compound, space group, theory, result
Li2GeV2SiO10, Pm, r2SCAN shifted to the HSE06 gap, refractive index at 589 nm (at 14° from a) 1.93; refractive index at 589 nm (along b) 2.01; refractive index at 589 nm (at 18° from c) 2.04
C8H12ClNO6, P-1, r2SCAN+rVV10 shifted to the HSE06 gap, refractive index at 589 nm (at 39° from b) 1.57; refractive index at 589 nm (at 24° from a) 1.79; refractive index at 589 nm (at 19° from c) 1.84